DFT results

AgCu4Ta in F-43m, No. 216 by vdW-DF => bulk modulus 140 GPa
BaCa2SrTe6Zn2 in Amm2, No. 38 by PET-OMAD-S (machine-learned potential) => volume 31.2 Å³/atom
CdH6IrK in F-43m, No. 216 by BLYP+D3(BJ)+SOC => formation energy -0.13 eV/atom
I3KSr in Cmcm, No. 63, pressure: 2 GPa by r2SCAN => calculated band gap 4.05 eV
MgZn5Te6 in P3m1 by GW (G0W0 from HSE06) => calculated smallest direct gap 2.755 eV
CdHgMg2Te6Zn2 in P2, No. 3 by PET-OMat-S (machine-learned potential) => formation energy -0.44 eV/atom
GeMoN4Na2 in I-4, No. 82 by PET-OMat-S+D3(BJ) (machine-learned potential) => bulk modulus 84 GPa
N2OSiTi in I4mm, No. 107 by TASK (remark: doubtful) => mean electron effective mass 0.98 m_e
C6PbSi5 in P-4m2, No. 115 by r²SCAN+D3(BJ) (remark: doubtful) => hole mass (harmonic mean over directions) 0.845 m_e
Mo2Ta3W in P4/mmm, No. 123 by r²SCAN+rVV10 => density of states within about 0.2 eV of the Fermi level 0.719 states/eV per atom
Cu2GeSTe3Zn in Cm, No. 8, +2.4% strain applied along the [010] axis by r2SCAN => energy relative to the unstrained cell 3.414 meV/atom, uniaxial stress, positive in tension 1.816 GPa
SrCo2Ge2 in I4/mmm, on the lattice of SrRu2Ge2 by PBEsol+SOC => density of states within about 0.2 eV of the Fermi level 0.642 states/eV per atom, largest spin moment on one atom 0.633 μB, largest orbital moment on one atom, in size 0.035 μB